DFT results

Task: estimate the WC result for the (100) face of tetragonal AuCsBr₃ perovskite (11.5 Å film).
Answer: E_vac − E_CBM 5.39 eV